DFT results

| crystal | symmetry | functional | one-dimensional rms displacement of La atoms at 0 K [angstrom] | one-dimensional rms displacement of Ir atoms at 0 K [angstrom] | one-dimensional rms displacement of B atoms at 0 K [angstrom] | one-dimensional rms displacement of C atoms at 0 K [angstrom] |
|---|---|---|---|---|---|---|
| LaIr2B2C | I4/mmm | r2SCAN | 0.034 | 0.027 | 0.058 | 0.056 |